DFT results

Formula  Case  Method  Remark  Initial-state contribution to the mean oxygen 1s binding-energy shift from the same atoms in the absence of the defect [eV]
amorphous InGaZnO4  14 non-hydroxyl O atoms (those within 4 Å of the defect) at interstitial H (charge +1; as a hydroxyl; nearest metals Zn at 2.2 Å, Zn at 2.4 Å, In at 2.5 Å, Ga at 2.7 Å and Ga at 2.8 Å)  DFT (r2SCAN)  not checked against measurements; a learned potential made the glass; without the cell's charged background, about 0.2 eV higher per unit of positive charge  0.06